formula; symmetry; case; expt.; functional; remark; result
trigonal Ti₅NbC₃N₃; P3m1; O on the N site (site 3 of 3), substitution level 1/12; -; SevenNet-l3i5 (machine-learned potential); -; substitution energy -1.7 eV
orthorhombic Sc₄TaP₃N₂; Imm2; -; -; LDA; doubtful: it includes the strain energy of another functional's geometry; formation energy per atom -1.6 eV per atom
tetragonal ordered Zn₂S₀.₅Se₀.₅Po; I4̄2m; -; -; TASK; -; electron effective mass 0.12 mₑ
cubic WRu₂Al; Fm3̄m; neutral Ru-on-Al antisite defect, 32-atom supercell; -; HSE06; -; density of states N(E) averaged over approximately EF ± 0.4 eV 0.665 states/eV per atom
CsF2; I4/mmm; -; -; LDA; doubtful: it includes the strain energy of another functional's geometry; formation energy per atom -2.0 eV per atom
hexagonal Co₃Si; P6₃/mmc; Ti on the Si site, substitution level 1/6; -; PBEsol; -; density of states N(E) averaged over approximately EF ± 0.4 eV 1.346 states/eV per atom
rhombohedral CdInAsS; R3m; (112̄0) surface plane, 8.5 Å thin film; -; PBEsol; -; surface energy 0.4 J/m2
orthorhombic ordered MoS₀.₅Se₁.₅; Pmm2; Cr on the Mo site (site 3 of 4), substitution level 1/8; -; rVV10; -; substitution energy 0.8 eV
tetragonal Hf₂ZrNbN₄; I4̄m2; (100) surface plane, 9.0 Å thin film; -; HSE06; -; calculated band gap Eg 0.0 eV
hexagonal MoNi₅; P6̄2m; (101̄0) surface plane, 3.8 Å thin film; -; HSE06; -; calculated band gap Eg 0.0 eV
TaMoIr4Co2; Pm; -; -; PBEsol; -; "density of states N(E) averaged over approximately EF ± 0.4 eV 0.677 states/eV per atom; enthalpy of mixing ΔH_mix from the Ama2 end members TaIr₂Co and MoIr₂Co -5.142 meV/atom"
rock-salt zirconium carbide; -; Ag on the Zr site, substitution level 1/16; -; PBEsol; -; density of states N(E) averaged over approximately EF ± 0.4 eV 0.228 states/eV per atom
hexagonal CaMo₆Te₆; P6̄; neutral missing Te atom (site 1 of 2), 26-atom supercell; -; MS1; -; calculated highest occupied to lowest unoccupied eigenvalue gap 0.066 eV
rhombohedral GaF₃ (gallium fluoride); R3̄c; (101̄0) surface plane, 5.8 Å thin film; -; PBEsol; -; ionisation energy 9.8 eV
WMoS3Te; Pm; sheet, 1 layer; -; r²SCAN+rVV10; doubtful; ionisation energy 5.1 eV
tetragonal Ru₂CoNiAl₄; I4/mmm; (100) surface plane, 10.4 Å thin film; -; HISS; -; calculated band gap Eg 0.0 eV
Fe4Al3; -; (001) film, about 10 Å thick ({100} on the underlying cubic axes); -; HISS; doubtful; electron work function 3.5 eV
CaWO4; P2/c; (010) surface, 17.3 Å film; -; HSE06; -; calculated minimum vertical band gap 5.247 eV
cubic Hf₂Rh₆C; Fm3̄m; neutral missing C atom, 36-atom supercell; -; r2SCAN; -; density of states N(E) averaged over approximately EF ± 0.4 eV 0.601 states/eV per atom
Sr6CSeCl6; P4/mmm; neutral C-on-Cl antisite (site 1 of 3), 28-atom cell, from the pure elements; -; PBEsol; -; energy of formation 7.9 eV
orthorhombic ordered Cd₀.₂Hg₀.₈S₀.₂Te₀.₈; Imm2; -; -; OFR2; -; calculated band gap Eg 0.0 eV
Al4AsSb3; P3m1; -; -; rVV10; -; "calculated maximum bandgap in the neighbourhood of the Fermi energy 0.214 eV; calculated highest occupied to lowest unoccupied eigenvalue gap 0.214 eV"
hexagonal LaInO₃ (lanthanum indate); P6₃/mmc; -; -; HSE06; -; calculated band gap Eg 3.7 eV
cubic Al (aluminum); P4₁32; (001) surface plane, 6.9 Å thin film; Al (Fm-3m): mean surface energy 1.14 J/m² (at 23-32% of melting temperature, possibly oxidized surface, void annealing); LDA; doubtful: it includes the strain energy of another functional's geometry; surface energy 1.0 J/m2
K2NiF4-type dicalcium silicate; -; Sb on the Ca site, substitution level 1/10; -; B3PW91; doubtful: the run may have ended in a false, metastable or unconverged electronic or spin state; "calculated maximum bandgap in the neighbourhood of the Fermi energy 3.653 eV; calculated highest occupied to lowest unoccupied eigenvalue gap 0.000 eV"
SC16 GaAs; Pa-3; Ca substituting for Ga, 1 in 16; -; PBEsol; -; substitution energy -0.7 eV
tetragonal Cs₂PbF₂Cl₂; I4/mmm; (100) surface plane, 12.2 Å thin film; -; PBEsol; -; surface energy 0.2 J/m2
Cd3STe2; P1; I substituting for Te (site 1 of 4), 1 in 8; -; HSE06; -; "calculated maximum bandgap in the neighbourhood of the Fermi energy 0.944 eV; calculated highest occupied to lowest unoccupied eigenvalue gap 0.000 eV"
Ni6Co5Al; Immm; -; -; EAM (force field); -; Debye temperature (elastic) 409.6 K
orthorhombic Co₂VSiGe; Cmcm; -; -; r²SCAN+rVV10; -; net magnetization 0.6 μB/atom
trigonal RaAs₂O₆; P3̄1m; -; -; HSE06; -; calculated minimum vertical band gap 5.581 eV
KLa2TaO6; R3; Ba substituting for K, 1 in 4; -; SOGGA; -; "total spin moment ms of the cell 0.969 μ_B; largest local spin magnetic moment μ_spin 0.330 μ_B"